OFR2 run on PbTiAlSnO6 (Pm) (remark: doubtful: the cell and its end members may not have kept one structure) finished: PbTi2SnO6–PbAl2SnO6 mixing energy (Amm2 endmembers as reference) = 61.74 meV per atom